According to HSE03, SnGeBi2Te5 (space group R3m) has a computed direct band gap of 0.381 eV.
At the HSE06@PBE level, ordered In0.5Ga0.25Al0.25N (space group Pc) (-1.6% biaxial strain in the (001) plane) shows a computed direct band gap of 2.086 eV.
At the HSE06@PBE level, In2SeS (space group Pmn21) (at 2 GPa) shows a computed direct band gap of 1.958 eV.
According to HSE06, AlBN2 (space group P-6m2) (at 0.5 GPa) has a computed direct band gap of 3.608 eV.